Crystal	Symmetry	Method	Remark	ΔE_f [eV per atom]
BiMgCaCl	R-3m	vdW-DF3-opt1	-	-1.4
K5AuSb2	R-3m	DFT (r2SCAN)	-	-0.6
B3P2Sb	P-4m2	DFT (r2SCAN)	-	-0.1
AuAg3Pd4Sc4	Imm2	DFT (r2SCAN)	-	-0.7
Ag2Sc2Sr3O5Se2	I4/mmm	DFT (LDA)	doubtful: it includes the strain energy of another functional's geometry	-2.6
Ca3NP	P63/mmc	OFR2	-	-1.0
In2CuAuTe4	I-42m	PET-OMat-S (machine-learned potential)	-	-0.3
NbPt2S3Se3	P3m1	vdW-DF3-opt2	-	-0.6
GaCuSiO4	Imma	DFT (PBEsol)	-	-1.7
SnIrMgLi	F-43m	OFR2	-	-0.5
Ba2Ni2In	R-3m	DFT (PBEsol)	-	-0.2
HfTiSi	P-62m	mBEEF	-	-0.7
Ru5WN3	P3m1	DFT (r2SCAN)	-	0.4
NiCuYP2	I-4m2	hybrid DFT (HSE06)	-	-0.9
Na4H4TeS3	Cm	MS1	doubtful: it includes the strain energy of another functional's geometry	-0.5
Zn2HgS3	Imm2	PET-OMAD-S+D3(BJ) (machine-learned potential)	-	-0.7